Computed values

DD-RSH-CAM predicts that a vanadium substitutional on Al in ordered AlSb0.75As0.25 (No. 215) (ordered phase of the alloy) has a V–As nearest-neighbour bond length for charge 0 of 2.53 Å, an off-center distance of the V dopant, charge state 0 of 0.09 Å, a V–As nearest-neighbour bond length for charge -1 of 2.57 Å and an off-center distance of the V dopant, charge state -1 of 0.27 Å.